Calculated properties

With rev-vdW-DF2//r2SCAN+rVV10, we obtain for Ti(C5Me5)(OMe)3 adsorbed on hydroxylated α-Al2O3(0001), with 15.3 bridging OH per nm² (not dissociated, surface concentration 0.73E14 cm-2) (remark: not checked against measurements) an energy of adsorption, negative when adsorption is favorable of -0.96 eV. Calculations on H2Se(ads) on clean Co(0001) (not dissociated, surface concentration 1.19E14 cm-2) with RPBE (remark: the same calculation in r2SCAN+rVV10 missed its lab check; at best metastable, as a reacted form is lower in r2SCAN+rVV10) yield an energy of adsorption, negative when adsorption is favorable of -0.28 eV. With r2SCAN+rVV10//rev-vdW-DF2, we obtain for CH3I/ε-TaN(10-11) (N-terminated surface) (remark: the same calculation in rev-vdW-DF2 missed its lab check) an Ead (negative = bound) of -1.64 eV and an energy of formation from CH4(g), HI(g) and H2(g) of -0.91 eV. With RPBE//rev-vdW-DF2, we obtain for CH2CHCHCH2* on Si-terminated t-MoSi2(112) (remark: the same calculation in rev-vdW-DF2 missed its lab check) an Ead (negative = bound) of -1.43 eV and an E_form using CH4 gas and H2 gas as references of 3.64 eV. Calculations on MoO2Br2 on NH/Mo(110) at a precoverage of 7.1 NH/nm² (1.12 nm² of surface per periodic cell) with optB88-vdW//rev-vdW-DF2 (remark: the same calculation in rev-vdW-DF2 missed its lab check on clean surfaces; the layer rearranges into a higher form than its reference, and a lower one may exist; the layer has a lower arrangement that the search missed; the search may have missed a lower arrangement of the layer) yield an Ead (negative = bound) of -4.76 eV. With RPBE-D3//r2SCAN+rVV10, we obtain for MeOH adsorbed on fluorinated rutile TiO2(110), with 5.2 terminal F and 5.2 bridging F per nm² (not dissociated, surface concentration 0.87E14 cm-2) (remark: not checked against measurements; depends on the slab's thickness; the surface is metastable, as it has a lower form) an energy of adsorption, negative when adsorption is favorable of -0.25 eV. With RPA+rSE@PBEsol//r2SCAN+rVV10, we obtain for HCl/a-SiO2 (dried surface, strained exposed Si, 1.4 free OH nm⁻²) (not dissociated, surface concentration 0.69E14 cm-2) (remark: not checked against measurements; one small patch, and a learned potential made the glass; the surface is metastable, as it has a lower form) an energy of adsorption, negative when adsorption is favorable of -0.44 eV. With ωB97M-V//r2SCAN+rVV10, we obtain for Cl adatom on the bare β-Si3N4(0001) surface (adsorbate density 0.67 nm^-2) (remark: not checked against measurements; the surface is metastable, as it has a lower form) an energy of adsorption, negative when adsorption is favorable of -2.92 eV and an energy of adsorption from half an isolated Cl2 molecule of -1.67 eV. Calculations on MnCp2 adsorbed on bare Cu(111) (not dissociated, surface concentration 1.14E14 cm-2) with rev-vdW-DF2 (remark: the same calculation in r2SCAN+rVV10 missed its lab check) yield an energy of adsorption, negative when adsorption is favorable of -0.62 eV. Calculations on GaEt3 adsorbed on chlorinated monoclinic HfO2(-111), with 2.3 terminal Cl and 6.9 bridging Cl per nm² (coverage 0.76 per nm², intact) with RPBE-D3//r2SCAN+rVV10 (remark: not checked against measurements) yield an energy of adsorption, negative when adsorption is favorable of -0.65 eV. Calculations on InMe3 adsorbed on bare bixbyite Y2O3(111) (not dissociated, surface concentration 0.52E14 cm-2) with r2SCAN+rVV10 (remark: not checked against measurements) yield an energy of adsorption, negative when adsorption is favorable of -2.12 eV. With rev-vdW-DF2//r2SCAN+rVV10, we obtain for CF2 adsorbed on GaN(0001), with NH2 on three in four of the top Ga atoms and NH3 on the rest (coverage 0.95 per nm², intact) (remark: not checked against measurements; the slab has an unscreened polarization field; at best metastable, as a reacted form is lower in r2SCAN+rVV10) an energy of adsorption, negative when adsorption is favorable of -0.64 eV.